Simulation summary

Within PBEsol, monoclinic Ba₂AcLaO₄I₂ (space group Cm) is found to have a configurational energy relative to the ordered Amm2 structure containing 53% unlike pairs of -2.636 meV/atom.